First-principles data

crystal; space group; system; method; remark; CBM depth below vacuum [eV]; experiment
Ca2MnI6; -; sheet; vdW-DF-C09; -; 4.16; -
trigonal CrLiCs2Br6; P-3m1, trigonal; (11-20) surface, 11.2 Å thick film; vdW-DF2; -; 4.75; -
trigonal NaKGe2As2; P3m1, trigonal; (11-20) surface, 3.8 Å thick film; PBEsol+D3(BJ); -; 2.33; -
Mo2S2SeTe; -; two-dimensional crystal; PBEsol; doubtful; 3.60; -
monoclinic InBi3S6; P2_1/m, monoclinic; (010) surface, 6.0 Å thick film; PBEsol; -; 4.35; -
TlInSe; -; (100) film, about 11 Å thick (on the ordered crystal's own axes), with Cs for the outermost Tl; vdW-DF2; -; 1.46; -
monoclinic HgAg2SiSeTe3; Cm, monoclinic; (010) surface, 8.8 Å thick film; HISS; -; 3.93; -
orthorhombic InI2 (indium(I) tetraiodoindate(III)); Pnna, orthorhombic; (001) surface, 16.6 Å thick film; HSE06; -; 3.80; -
hexagonal SrNiO3 (strontium nickelate); P6_3mc, hexagonal; (10-10) surface, 18.5 Å thick film; SOGGA; -; 2.88; -
triclinic ordered ReS0.5Se1.5; P-1, triclinic; two-dimensional crystal, layer count 3; HSE06+D3; -; 3.90; -
monoclinic ReTl2Cl2Br4; C2/m, monoclinic; (110) surface, 11.5 Å thick film; HSE06; not the ground state; 4.28; -
monoclinic LiAs (lithium monoarsenide); P2_1/c, monoclinic; (100) surface, 10.2 Å thick film; WC; -; 3.03; -
2H-stannic sulfide; P-3m1, trigonal; two-dimensional crystal, 1 layer thick; r2SCAN+rVV10; -; 5.15; SnS2 (P-3m1): electron affinity 4.16 eV (single crystal, 300 K, slight surface contamination, possible band bending, XPS and IPES)
ScSe2; -; two-dimensional crystal; LDA; -; 4.64; -
cubic HfNH; F-43m, cubic; (110) surface, 10.4 Å thick film; TASK; -; 1.40; -
orthorhombic Al3Ga2As3Sb2; Imm2, orthorhombic; (100) surface, 8.3 Å thick film; MS-B86bl; -; 3.95; -